DFT results

V₃O₄F₂ [P2₁]; r²SCAN+U; average volume per atom: 10.6 Å³ per atom
Ti3Ni4Bi2Sb2 [I-42m]; r2SCAN; average volume per atom: 18.9 Å³ per atom